Calculated properties

TaNbZr2Ti4As4 (space group Amm2, No. 38) by PBEsol -> density of states N(E) averaged over approximately EF ± 0.4 eV 0.670 states/eV per atom
TiAlB4 (space group P6/mmm), -3% biaxial strain in the (11-20) plane by rMS-RPBEl -> density of states N(E) averaged over approximately EF ± 0.4 eV 0.187 states/eV per atom
In3B3N4As2 (space group Amm2, No. 38) by optB88-vdW (remark: doubtful) -> density of states N(E) averaged over approximately EF ± 0.4 eV 0.190 states/eV per atom
LaTeO (space group Cmce, No. 64) by r2SCAN -> density of states N(E) averaged over approximately EF ± 0.4 eV 0.177 states/eV per atom